Simulation summary

* tetragonal CsNaTe (0 0 1) (P4/nmm): HSE06, as a correction to r2SCAN+rVV10 ionization energy (HSE06) 3.21 eV, hybrid-functional (HSE06) electron affinity at the most stable facet 0.11 eV